Task: estimate the G₀W₀@r²SCAN, with spin-orbit coupling where it matters, at 300 K result for CsBC5 (P-6m2).
Answer: density-of-states mass of the electrons by G0W0 0.49 mₑ

Q: What does G₀W₀@r²SCAN, with spin-orbit coupling where it matters, at 300 K give for Na6LiSc14As7S14 (P-3)?
A: The density-of-states mass of the electrons by G0W0 is 1.25 mₑ.

Q: What does G₀W₀@r²SCAN, with spin-orbit coupling where it matters, at 300 K give for Li5B3C11F2 (P3) (start: r²SCAN, carriers: electrons)?
A: The density-of-states mass of the electrons by G0W0 is 0.93 mₑ.

Task: estimate the G₀W₀@r²SCAN, with spin-orbit coupling where it matters, at 300 K result for zirconium(IV) selenide (R-3m).
Answer: density-of-states mass of the electrons by G0W0 1.25 mₑ